4H-Ge, substitutional Pd dopant (site 2 of 2), substituted fraction x = 1/32 / DFT (r2SCAN) / unit-cell parameter a: 4.014 Å / unit cell dimension c: 13.07 Å / average distance from the impurity site to the 4 nearest atoms: 2.418 Å / lattice volume change on a per-atom basis: 0.048 %